Computed values

Task: estimate the r2SCAN + SOC result for C24H14O (P21).
Answer: hole-band spin splitting 0.00 meV and energy separation of the spin-split conduction bands 0.00 meV

Q: What does r2SCAN + SOC give for orthorhombic C₆H₅ClIN (P2₁2₁2₁)?
A: The hole-band spin splitting is 7 meV, the α (VB spin splitting) is 0.06 eV Å and the energy separation of the spin-split conduction bands is 4 meV.

Task: estimate the r2SCAN + SOC result for monoclinic AcSBr (P2₁/c).
Answer: hole-band spin splitting 0.00 meV, α (VB spin splitting) 0.00 eV Å, energy separation of the spin-split conduction bands 0.00 meV and linear spin-splitting coefficient of the conduction band 0.00 eV Å

Q: What does r2SCAN + SOC give for triclinic LiCd₄Ge₅O₁₄(OH) (P-1)?
A: The hole-band spin splitting is 0.00 meV, the α (VB spin splitting) is 0.00 eV Å, the energy separation of the spin-split conduction bands is 0.00 meV and the linear spin-splitting coefficient of the conduction band is 0.00 eV Å.